DFT results

Within r2SCAN+rVV10, TiVSeTe₃ (space group P3m1) is found to have a ΔHf of -0.64 eV atom⁻¹.

K2HgPbO4 (space group P2/m) was studied in DFT (PBEsol), where its ΔHf equals -1.06 eV atom⁻¹.

Within SevenNet-l3i5 (machine-learned potential), barium hexafluoroplumbate(IV) (space group R3̄) is found to have a ΔHf of -2.75 eV atom⁻¹.

GaAl5N6 (space group P31m) was studied in DFT-LDA, where its ΔHf equals -1.57 eV atom⁻¹.

Within DFT-LDA, SnSiS₂Te₂ (space group P2₁) (remark: doubtful: it includes the strain energy of another functional's geometry) is found to have a ΔHf of -0.25 eV atom⁻¹.

Within DFT-LDA, NaAlVO₄ (space group I4̄) is found to have a ΔHf of -2.66 eV atom⁻¹.

ZrPtIn (space group F4̄3m) was studied in MS1, where its ΔHf equals -0.85 eV atom⁻¹.

HgSnAsSb (space group R3m) was studied in DFT (PBEsol), where its ΔHf equals 0.04 eV atom⁻¹.